Computed values

With PBE, we obtain for a neutral Li_{i} center in CdMgO3Zn (space group P3m1) (24-atom cell) a greatest distance moved by any host atom of 0.381 Å.

With PBEsol, we obtain for a neutral H_{i} center in alpha-N4Si3 (28-atom cell) a greatest distance moved by any host atom of 0.251 Å.

With PBE, we obtain for a neutral C_{i} center in Ag (27-atom cell) a greatest distance moved by any host atom of 0.097 Å.

With PBEsol, we obtain for a neutral Li interstitial in SnSiGe2 (space group Pm) (24-atom cell) a greatest distance moved by any host atom of 0.081 Å.

Calculations on a neutral O_{i} center in wurtzite MgO (space group P6_3mc) (36-atom cell) with r2SCAN yield a greatest distance moved by any host atom of 0.749 Å.

With rev-vdW-DF2, we obtain for a neutral Cu interstitial in rucklidgeite (PbBi2Te4) (space group R-3m) (28-atom cell) a greatest distance moved by any host atom of 0.335 Å.

Calculations on a neutral O_{i} center in SiYb (space group Cmcm) (32-atom cell) with r2SCAN yield a greatest distance moved by any host atom of 0.289 Å.

With PBEsol, we obtain for a neutral H_{i} center in NiAs-type CuSn (space group P6_3/mmc) (32-atom cell) a greatest distance moved by any host atom of 0.165 Å.